Simulation summary

Q: What does DFT-r2SCAN give for an In atom (bonded to 6 O; 3.37 Å from the defect) at interstitial H (charge -1; as H on metal; nearest metals Ga at 1.8 Å, In at 2.0 Å, In at 2.7 Å, Ga at 3.2 Å and In at 3.4 Å) in amorphous indium gallium oxide with an atomic In:Ga ratio of 1:2 (remark: such values missed their lab check, which had only other elements; a learned potential made the glass; usually not the lowest form at this charge)?
A: The ¹¹⁵In quadrupole coupling C_Q (eQV_zz/h) is -142 MHz and the asymmetry η_Q of the quadrupole coupling tensor is 0.29.

Q: What does ωB97X-D3(BJ) give for the reactant complex of the gas-phase protolysis ZrCl2F2 + HF → ZrClF3 + HCl (singlet)?
A: The r_Zr–Cl (bond cleaved in the reaction) is 2.39 Å, the Mayer bond order of the reaction's scissile Zr–Cl bond is 0.91, the r_H–F (bond cleaved in the reaction) is 0.94 Å, the Mayer bond order of the reaction's scissile H–F bond is 0.89, the zirconium–fluorine distance for the bond that the reaction forms is 2.47 Å and the Mayer bond order for the zirconium–fluorine bond established in the course of the reaction is 0.20.

Task: estimate the harmonic transition-state theory on rev-vdW-DF2 result for the reaction Ni(CH2CHCH2)(Cp)* → Ni(Cp)* + CH2CHCH2* on Ni/Si-terminated NiSi(111) precovered with 3.5 CH3 per nm² (1.16 nm² cell) (remark: this method missed its lab check on clean surfaces' barriers; the layer rearranges into a higher form than its reference, and a lower one may exist; DFT didn't follow the whole path; may be too fast, as any rise to the separated fragments isn't counted).
Answer: log10(k_f/s⁻¹) at 200 °C 8.8, log10(k_f/s⁻¹) at 300 °C 9.6, log10(k_f/s⁻¹) at 400 °C 10.2 and log10 of the reactive uptake coefficient at 300 °C, excluding site blocking by the layer -0.2

Q: What does DFT-HSE06 give for an interstitial O atom (O_{i}) in orthorhombic Sb2Se3 [Pnma]?
A: The shortest O–Se separation, defect charge +2 is 1.81 Å, the shortest O–Se separation, defect charge 0 is 1.79 Å and the shortest O–Sb separation, defect charge -2 is 2.08 Å.

Task: estimate the DFT-HSE06 result for Ti on Mg's site next to a vacancy of O in MgO [Fm-3m] (in its lowest form at each charge) (remark: not checked against measurements).
Answer: (0/+) donor level above the valence band 4.61 eV, dε(+1/0)/dP, referenced to the VBM 7 meV/GPa and pressure coefficient of the (+1/0) transition level relative to the conduction band, as depth below the CBM 58 meV/GPa

Task: estimate the DFT-r2SCAN result for Nb_{i} migration in Ta4N5 [I4/m].
Answer: net atomic charge of Nb from Bader analysis, lowest-energy state 1.58 e, magnetic moment of the niobium atom in the minimum-energy configuration 0 Bohr magnetons, relaxation volume Ω_rel of the lowest-energy state 7.1 Å3 and d_min(Nb-N) in the lowest-energy configuration 2.21 Å

Task: estimate the PBEsol ΔSCF on r2SCAN+rVV10 geometries result for an O atom (bonded to C and Si, and to Cu of the surface) of intact adsorbed SiPh(OMe)3 on bare Cu(111) (coverage 0.67 per nm²) (remark: its lab check passed, but had no case like this).
Answer: BE(O 1s) relative to the Fermi edge with single-line experimental calibration 532.79 eV

Task: estimate the r2SCAN+rVV10 result for one adsorbed sodium atom on a dimerized Si(100)-(2×1) surface whose dimer atoms each carry a single chlorine atom (remark: may depend on the cell and k-mesh).
Answer: distance to the closest Cl atom at the transition state for the easiest surface hop 2.55 Å, elevation above the unadsorbed surface's outermost atom at the activated state of the easiest hop 1.18 Å and unsigned Hirshfeld spin moment of the adatom in the transition state for the easiest hop 0.00 Bohr magnetons

Q: What does HSE06 on r2SCAN geometries give for an O atom (bonded to 1 In and 2 Ga; 3.16 Å from the defect) at an O vacancy holding one H (charge +1; as H on metal; the missing O was bonded to 1 In, 1 Ga and 1 Zn; nearest metals Ga at 1.8 Å, Zn at 1.9 Å, In at 2.3 Å, Ga at 3.2 Å and Ga at 3.5 Å) in amorphous phase of In-Ga-Zn-O with 3:2:1 cation stoichiometry (remark: such values missed their lab check; a learned potential made the glass)?
A: The ¹⁷O C_Q is 4.98 MHz.

Task: estimate the DFT-HSE06 result for As on N's site next to Zn on Ga's site in wurtzite GaN [P63mc] (charge 0, spin 1/2, about Cs symmetry, nucleus: Ga with 4 N at 1.93 to 1.97 Å, 3.24 Å from the atom with the most spin) (remark: the isotropic part lacks core polarization).
Answer: gallium-69 contact hyperfine constant -12.3 MHz and Ga-69 dipolar hyperfine constant A_dip (A∥ = A_iso + 2A_dip) 0.51 MHz

Task: estimate the binary-encounter-Bethe (BEB) theory on G0W0 levels//ωB97X-D3(BJ) result for gaseous Zr(NHMe)(NMe2)3 (name: tris(dimethylamido)(methylamido)zirconium) (remark: not checked against measurements).
Answer: k_iz (Maxwellian, T_e = 2 eV) 1.8e-15 m³/s, k_iz (Maxwellian, T_e = 3 eV) 1.1e-14 m³/s, k_iz (Maxwellian, T_e = 5 eV) 6.1e-14 m³/s and k_iz (Maxwellian, T_e = 10 eV) 2.8e-13 m³/s

Task: estimate the TASK result for H interstitial near the amorphous Al2O3/amorphous Si3N4 interface (4.0 Å into the amorphous Si3N4 from interface 2, bonded to 1 N at charge +1, bonded to 1 N at charge -1) (remark: one site in one model; the H stays a proton, with its electrons on the stack's own atoms; the same calculation in HSE06 missed its lab check).
Answer: effective correlation energy U_eff at charge state 0 -5.29 eV